Simulation summary

r2SCAN predicts that a (101) slab of tetragonal CuNiScSi2 (space group I-4m2) (half a layer of Sc termination above Ni) has an E_vac − E_F of 3.8 eV.

r2SCAN gives a (001) slab of orthorhombic Zn4CuRhLa2 (space group Amm2) (half a layer of La termination above 2 Zn and Cu) an E_vac − E_F of 3.1 eV.

r2SCAN predicts that a (10-11) slab of rhombohedral Rh3Mg2Sb2 (space group R3m) (Sb termination above Rh, Mg, Rh, Sb and Rh) has an E_vac − E_F of 4.5 eV.

r2SCAN predicts that the (100) surface of CuPtPSe2 (space group Cmc21) (ending in CuPtPSe2 over CuPtPSe2) has an E_vac − E_F of 5.2 eV.

r2SCAN gives a (0001) slab of trigonal Al2Cr3TiC2 (space group P3m1) (Al termination above Cr and C) an E_vac − E_F of 4.4 eV.

r2SCAN predicts that a (001) slab of orthorhombic Al3Co4Ge (space group Pmmm) (Co termination above Al) has an E_vac − E_F of 4.7 eV.

r2SCAN gives a (310) slab of cubic Ta4Ba3O12 (space group Im-3m) (O (out of 4 O) termination above BaTa2O2) an E_vac − E_F of 2.3 eV.

r2SCAN gives a (0001) slab of C14 Os2Zr (half a layer of Zr termination above 3 Os) an E_vac − E_F of 3.7 eV.

r2SCAN predicts that a (100) slab of tetragonal AgMg3Ca4 (space group P4/mmm) (Mg3Ag termination above 4 Ca) has an E_vac − E_F of 3.5 eV.

r2SCAN gives a (001) slab of orthorhombic IrFe5 (space group Cmmm) (Fe2Ir termination above 3 Fe) an E_vac − E_F of 4.9 eV.

r2SCAN gives a (101) slab of orthorhombic AuBa (space group Pnma) (Ba termination above AuBa) an E_vac − E_F of 2.2 eV.

r2SCAN predicts that a (100) slab of tetragonal CdPd5P (space group P4/mmm) (Pd3P termination above Pd2Cd) has an E_vac − E_F of 4.9 eV.

r2SCAN predicts that a (10-14) slab of rhombohedral PdMgO3 (space group R3c) (half a layer of O termination above O and Mg) has an E_vac − E_F of 6.4 eV.

r2SCAN predicts that a (001) slab of orthorhombic LaAsS (space group Pnma) (LaS termination above As) has an E_vac − E_F of 4.0 eV.

r2SCAN predicts that a (11-21) slab of hexagonal Al3PdNi2Zr3 (space group P-62m) (2 Ni termination above 2 Zr) has an E_vac − E_F of 4.1 eV.

r2SCAN predicts that the (001) surface of W5Mo (space group Cmmm) (ending in 3 W over W2Mo) has an E_vac − E_F of 4.9 eV.

r2SCAN gives the (001) surface of Fe2MnGa (space group P4/mmm) (ending in 2 Fe over MnGa) an E_vac − E_F of 4.6 eV.

r2SCAN gives the (101) surface of LaScSi (space group I4/mmm) (ending in La over Sc) an E_vac − E_F of 2.9 eV.

r2SCAN gives a (20-1) slab of monoclinic PdY2Si2 (space group C2/m) (Y termination above Si, Y and Si) an E_vac − E_F of 3.0 eV.

r2SCAN predicts that a (10-10) slab of trigonal RuRhBaO6 (space group P312) (Rh termination above 2 O) has an E_vac − E_F of 5.4 eV.

r2SCAN gives a (001) slab of orthorhombic Pt2Ge3 (space group Pnma) (Ge termination above Ge and Ge) an E_vac − E_F of 4.7 eV.

r2SCAN predicts that a (141) slab of orthorhombic Ni7Ge4 (space group Imm2) (NiGe termination above 4 Ni) has an E_vac − E_F of 4.8 eV.

r²SCAN+rVV10 predicts that a (001) slab of tetragonal AgY5Te4 (space group I4/m) (AgY5Te4 termination above AgY5Te4) has an E_vac − E_F of 3.2 eV.

r2SCAN predicts that a (001) slab of orthorhombic PbBa (space group Cmcm) (half a layer of PbBa termination above PbBa) has an E_vac − E_F of 2.9 eV.

r2SCAN predicts that a (01-11) slab of trigonal Cu2YbLiP2 (space group P-3m1) (half a layer of Li termination above Cu) has an E_vac − E_F of 3.6 eV.

r2SCAN predicts that a (010) slab of orthorhombic WTa3 (space group Cmcm) (WTa3 termination above WTa3) has an E_vac − E_F of 4.8 eV.

r2SCAN predicts that a (100) slab of tetragonal Al5Zn3 (space group P4/mmm) (Zn (out of Zn2Al2) termination above ZnAl (out of ZnAl3), Zn2Al (out of Zn2Al2) and ZnAl3) has an E_vac − E_F of 4.2 eV.

r2SCAN predicts that a (100) slab of L10 PtNi (half a layer of Ni termination above Pt) has an E_vac − E_F of 4.7 eV.

r2SCAN predicts that the (0001) surface of CaZnSi (space group P63/mmc) (ending in ZnSi over Ca) has an E_vac − E_F of 5.2 eV.

r2SCAN gives the (101) surface of SrTiPt2Al (space group I-4m2) (ending in half a plane of Sr over Ti) an E_vac − E_F of 2.9 eV.

r2SCAN gives the (100) surface of Ho2CuGe6 (space group Amm2) (ending in Ho2Ge2 over CuGe4) an E_vac − E_F of 3.8 eV.

r2SCAN predicts that a (10-11) slab of trigonal Al2Ti6N (space group P-3m1) (TiAl termination above N) has an E_vac − E_F of 3.8 eV.